DFT results

DFT-r2SCAN gives monoclinic Pb₃B₂O₆ (C2/m) a B0 of 37 GPa.